{"formula": "SnAgAuInBi", "sg": "P3m1", "xc": "DFT-PBEsol", "formation energy per atom [eV atom⁻¹]": 0.10}